Compound, Symmetry, Functional, Result
Rh2Pt, R32, vdW-DF, ΔHf 0.05 eV atom⁻¹
Sr2PbO4-type cadmium orthostannate, -, GGA-PBE, calculated minimum direct band gap 0.390 eV